First-principles data

[r2SCAN] AgLi6N6U2 in No. 163: electrons per atom (filled shells, Ag 4d) = 9.8, band centre from the valence band top (filled shells, Ag 4d) = -4.16 eV, electrons per atom (filled shells, U 6d) = 2.0, band centre from the valence band top (filled shells, U 6d) = -3.94 eV, electrons per atom (filled shells, U 5f) = 2.6, band centre from the valence band top (filled shells, U 5f) = -2.01 eV
[r2SCAN] LaMgY2 in No. 99: electrons per atom (filled shells, La 5d) = 2.6, band centre from the Fermi level (filled shells, La 5d) = -1.04 eV, electrons per atom (filled shells, La 4f) = 0.1, band centre from the Fermi level (filled shells, La 4f) = -0.59 eV, electrons per atom (filled shells, Y 4d) = 2.1, band centre from the Fermi level (filled shells, Y 4d) = -0.92 eV
[r²SCAN+rVV10] CeCs3Pu2Se6 in No. 12: electrons per atom (filled shells, Cs 5p) = 6.0, band centre from the valence band top (filled shells, Cs 5p) = -9.51 eV, electrons per atom (filled shells, Ce 5d) = 1.7, electrons per atom (filled shells, Ce 4f) = 1.2, band centre from the valence band top (filled shells, Ce 4f) = -0.22 eV, electrons per atom (filled shells, Pu 6d) = 2.0
[r2SCAN] Ac2CeCuS5 in No. 36: electrons per atom (filled shells, Ac 5f) = 0.4, band centre from the Fermi level (filled shells, Ac 5f) = -3.19 eV, electrons per atom (filled shells, S 3p) = 4.7, band centre from the Fermi level (filled shells, S 3p) = -3.47 eV
[r²SCAN+U+rVV10] Cs2RbCu2Br6 in P-1: electrons per atom (filled shells, Br 4p) = 5.6, band centre from the valence band top (filled shells, Br 4p) = -1.93 eV
[r²SCAN+rVV10] Cr2Te6Tl3U in No. 12: electrons per atom (filled shells, U 5f) = 3.1, band centre from the Fermi level (filled shells, U 5f) = -0.66 eV, electrons per atom (filled shells, Te 5s) = 1.7, band centre from the Fermi level (filled shells, Te 5s) = -11.29 eV, electrons per atom (filled shells, Te 5p) = 4.4, band centre from the Fermi level (filled shells, Te 5p) = -2.81 eV
[r2SCAN] As2AuPu in No. 129: electrons per atom (filled shells, Pu 6d) = 2.5, electrons per atom (filled shells, Pu 5f) = 5.3, band centre from the Fermi level (filled shells, Pu 5f) = -1.08 eV, electrons per atom (filled shells, Au 5d) = 9.6, band centre from the Fermi level (filled shells, Au 5d) = -4.82 eV, electrons per atom (filled shells, As 4s) = 1.5
[r²SCAN+U+rVV10] Br6CuNp in No. 5: electrons per atom (filled shells, Cu 3d) = 9.5, band centre from the valence band top (filled shells, Cu 3d) = -3.61 eV, electrons per atom (filled shells, Np 6d) = 2.2, electrons per atom (filled shells, Np 5f) = 3.9, band centre from the valence band top (filled shells, Np 5f) = -0.73 eV, electrons per atom (filled shells, Br 4p) = 5.2